At the HSE06 on r²SCAN geometries level, a Zn atom (bonded to 3 O and 1 H; to 4 O without the defect; 1.98 Å from the defect) at an O vacancy holding one H (charge +1; as H on metal; the missing O was bonded to 2 Ga and 1 Zn; nearest metals Ga at 1.8 Å, Zn at 2.0 Å, Ga at 2.7 Å, Zn at 3.1 Å and Zn at 3.6 Å) in amorphous InGaZnO4 with a low mass density of 5.24 g cm⁻³ (remark: such values missed their lab check; a learned potential made the glass) shows a ⁶⁷Zn C_Q of 36.9 MHz.
At the HSE06 on r²SCAN geometries level, a Zn atom (bonded to 3 O and 1 H; to 4 O without the defect; 1.75 Å from the defect) at interstitial H (charge -1; as H on metal; nearest metals Zn at 1.6 Å, Zn at 1.7 Å, In at 2.6 Å, In at 2.7 Å and In at 3.5 Å) in amorphous In-Ga-Zn oxide (In:Ga:Zn = 3:1:1) (remark: such values missed their lab check; a learned potential made the glass; usually not the lowest form at this charge; includes a lasting rearrangement of the glass; the sign means little, as η is near 1) shows a ⁶⁷Zn C_Q of 29.5 MHz.
At the r2SCAN level, a Zn atom (with a share of the trapped electrons; neighbours O at 1.96, 2.07 and 2.09 Å; nearest metal In at 2.61 Å; 3.09 Å from the defect) at interstitial H (charge -1; as a hydroxyl; nearest metals In at 2.7 Å, In at 2.7 Å, In at 2.9 Å, In at 3.1 Å and Zn at 3.1 Å) in a-InZnO (In:Zn = 1:1) (remark: such values missed their lab check; a learned potential made the glass; it may ionize in a larger cell; metals trap two of the electrons, and in HSE06 such forms are almost never as stable as charge +1; includes a lasting rearrangement of the glass) shows a ⁶⁷Zn C_Q of -15.6 MHz and an asymmetry η_Q of the quadrupole coupling tensor of 0.79.
According to r2SCAN, a Zn atom (neighbours O at 1.94, 2.02 and 2.03 Å; H at 1.65 Å; nearest metal Zn at 2.87 Å; 1.65 Å from the defect) at interstitial H (charge -1; as H on metal; nearest metals Zn at 1.7 Å, In at 1.8 Å, Zn at 2.6 Å, Zn at 3.1 Å and Ga at 3.2 Å) in amorphous In-Ga-Zn oxide (In:Ga:Zn = 5:1:3) (remark: such values missed their lab check; a learned potential made the glass; usually not the lowest form at this charge) has a ⁶⁷Zn C_Q of 23.8 MHz and an asymmetry η_Q of the quadrupole coupling tensor of 0.22.
According to r2SCAN, a Zn atom (bonded to 5 O; 3.77 Å from the defect) at an O vacancy holding one H (charge +1; as H on metal; the missing O was bonded to 3 Ga; nearest metals Ga at 2.0 Å, Ga at 2.4 Å, Ga at 2.5 Å, Ga at 3.1 Å and Zn at 3.5 Å) in a-GaZnO (Ga:Zn = 5:1) (remark: such values missed their lab check; a learned potential made the glass) has a ⁶⁷Zn C_Q of -18.2 MHz and an asymmetry η_Q of the quadrupole coupling tensor of 0.12.
According to LAK on r²SCAN geometries, a Zn atom (bonded to 5 O at 1.98 to 2.25 Å) in amorphous In-Ga-Zn-O (In:Ga:Zn = 1:1:4) (pristine structure from quench run 1) (remark: such values missed their lab check; a learned potential made the glass) has a ⁶⁷Zn C_Q of -13.4 MHz.
At the LAK on r²SCAN geometries level, a Zn atom (bonded to 4 O; 2.60 Å from the defect) at interstitial H (charge -1; as H on metal; nearest metals Zn at 1.7 Å, Ga at 1.9 Å, Zn at 2.6 Å, Ga at 2.9 Å and In at 3.0 Å) in amorphous In-Ga-Zn oxide (In:Ga:Zn = 1:2:1) (remark: such values missed their lab check; a learned potential made the glass; usually not the lowest form at this charge; includes a lasting rearrangement of the glass) shows a ⁶⁷Zn C_Q of 22.7 MHz.
At the LAK on r²SCAN geometries level, a Zn atom (bonded to 4 O; 3.87 Å from the defect) at an O vacancy holding one H (charge -1; as H on metal; the missing O was bonded to 2 In and 2 Zn; nearest metals Zn at 1.6 Å, In at 1.9 Å, Zn at 2.3 Å, In at 2.8 Å and Zn at 3.5 Å) in amorphous In-Ga-Zn oxide (In:Ga:Zn = 1:1:2) (remark: such values missed their lab check; a learned potential made the glass; metals trap two of the electrons, and in HSE06 such forms are almost never as stable as charge +1) shows a ⁶⁷Zn C_Q of 21.5 MHz.
According to LAK on r²SCAN geometries, a Zn atom (bonded to 4 O; 2.57 Å from the defect) at interstitial H (charge +1; as a hydroxyl; nearest metals Ga at 2.4 Å, Ga at 2.6 Å, Zn at 2.6 Å, Zn at 2.6 Å and Zn at 2.6 Å) in a-GaZnO (Ga:Zn = 1:1) (remark: such values missed their lab check; a learned potential made the glass; includes a lasting rearrangement of the glass) has a ⁶⁷Zn C_Q of 30.6 MHz.
According to r2SCAN, a Zn atom (bonded to 4 O; 3.42 Å from the defect) at an O vacancy holding two H (charge 0; as two H on metals; the missing O was bonded to 2 In and 1 Ga; nearest metals Ga at 1.8 Å, In at 2.1 Å, Zn at 3.0 Å, In at 3.2 Å and Zn at 3.4 Å) in amorphous In-Ga-Zn oxide (In:Ga:Zn = 5:1:6) (remark: such values missed their lab check; a learned potential made the glass; includes a lasting rearrangement of the glass) has a ⁶⁷Zn C_Q of 23.5 MHz and an asymmetry η_Q of the quadrupole coupling tensor of 0.41.
According to r2SCAN, a Zn atom (bonded to 4 O; 2.70 Å from the defect) at an O vacancy holding one H (charge +1; as H on metal; the missing O was bonded to 1 Ga and 3 Zn; nearest metals Ga at 1.7 Å, Zn at 2.1 Å, Zn at 2.4 Å, Zn at 2.8 Å and Zn at 3.3 Å) in amorphous In-Ga-Zn-O (In:Ga:Zn = 1:3:6) (remark: such values missed their lab check; a learned potential made the glass) has a ⁶⁷Zn C_Q of 18.3 MHz and an asymmetry η_Q of the quadrupole coupling tensor of 0.68.
At the LAK on r²SCAN geometries level, a Zn atom (bonded to 4 O; 2.46 Å from the defect) at interstitial H (charge +1; as a hydroxyl; nearest metals Zn at 2.5 Å, In at 2.6 Å, Ga at 2.6 Å, In at 3.3 Å and Ga at 3.4 Å) in amorphous In-Ga-Zn-O (In:Ga:Zn = 4:2:3) (remark: such values missed their lab check; a learned potential made the glass; includes a lasting rearrangement of the glass; the sign means little, as η is near 1) shows a ⁶⁷Zn C_Q of -27.7 MHz.
At the HSE06 on r²SCAN geometries level, a Zn atom (bonded to 4 O at 1.91 to 2.03 Å) in a-InZnO (In:Zn = 2:1) (pristine structure from quench run 1) (remark: such values missed their lab check; a learned potential made the glass) shows a ⁶⁷Zn C_Q of -22.4 MHz.
According to LAK on r²SCAN geometries, a Zn atom (bonded to 5 O at 1.96 to 2.23 Å) in amorphous In-Ga-Zn-O (In:Ga:Zn = 2:2:1) (pristine structure from quench run 3) (remark: such values missed their lab check; a learned potential made the glass) has a ⁶⁷Zn C_Q of -14.0 MHz.
According to LAK on r²SCAN geometries, a Zn atom (bonded to 5 O; 2.91 Å from the defect) at an O vacancy holding two H (charge +2; as one H on metal and a hydroxyl; the missing O was bonded to 3 Ga; nearest metals Ga at 1.6 Å, Ga at 2.0 Å, Ga at 2.3 Å, Zn at 3.1 Å and Ga at 3.2 Å) in a-GaZnO (Ga:Zn = 2:1) (remark: such values missed their lab check; a learned potential made the glass; the sign means little, as η is near 1) has a ⁶⁷Zn C_Q of -17.0 MHz.
At the LAK on r²SCAN geometries level, a Zn atom (bonded to 3 O and 1 H; to 3 O without the defect; 1.78 Å from the defect) at interstitial H (charge -1; as H on metal; nearest metals Zn at 1.6 Å, Zn at 1.8 Å, Zn at 1.9 Å, Zn at 3.3 Å and Zn at 3.4 Å) in a-GaZnO (Ga:Zn = 1:5) (remark: such values missed their lab check; a learned potential made the glass; usually not the lowest form at this charge) shows a ⁶⁷Zn C_Q of -26.1 MHz.
According to HSE06 on r²SCAN geometries, a Zn atom (bonded to 5 O; to 4 O without the defect; 3.67 Å from the defect) at an O vacancy (charge +2; the missing O was bonded to 4 Zn; nearest metals Zn at 2.1 Å, Zn at 2.5 Å, Zn at 2.6 Å, Zn at 2.7 Å and Zn at 3.7 Å) in amorphous In-Zn oxide (In:Zn = 1:5) (remark: such values missed their lab check; a learned potential made the glass; includes a lasting rearrangement of the glass) has a ⁶⁷Zn C_Q of -14.5 MHz.
According to r2SCAN, a Zn atom (bonded to 4 O; 2.79 Å from the defect) at interstitial H (charge -1; as H on metal; nearest metals Zn at 1.6 Å, In at 1.9 Å, Zn at 2.7 Å, Zn at 2.8 Å and Zn at 2.8 Å) in a-InZnO (In:Zn = 1:2) (remark: such values missed their lab check; a learned potential made the glass; the structure isn't a minimum in HSE06; usually not the lowest form at this charge) has a ⁶⁷Zn C_Q of -18.0 MHz and an asymmetry η_Q of the quadrupole coupling tensor of 0.83.
According to r²SCAN with semicore states, a Zn atom (bonded to 4 O at 1.95 to 2.04 Å) (the higher in coupling of 2 such) in a-InZnO (In:Zn = 1:3) (pristine structure from quench run 1) (remark: such values missed their lab check; a learned potential made the glass) has a ⁶⁷Zn C_Q of 47.3 MHz.
At the HSE06 on r²SCAN geometries level, a Zn atom (bonded to 4 O; 2.91 Å from the defect) at an O vacancy holding one H (charge -1; as H on metal; the missing O was bonded to 2 Ga and 2 Zn; nearest metals Ga at 1.8 Å, Zn at 2.6 Å, Zn at 2.8 Å, Zn at 3.3 Å and Zn at 3.4 Å) in a-GaZnO (Ga:Zn = 1:2) (remark: such values missed their lab check; a learned potential made the glass; metals trap two of the electrons, and in HSE06 such forms are almost never as stable as charge +1; includes a lasting rearrangement of the glass) shows a ⁶⁷Zn C_Q of 22.6 MHz.